Calculated properties

B3LYP-D4/C-PCM run on the second intermediate in the aqueous cleavage of the Al-As bond of AlCl2(H2O)-AsH2 (a cluster model of AlAs) by H3PO4, 3 further explicit waters, etchant at 1 mol/L, a path on which the metal first binds the new group; at this point: with the bond whole and a new group other than water on the metal finished: Al–As distance to the leaving group = 2.727 Å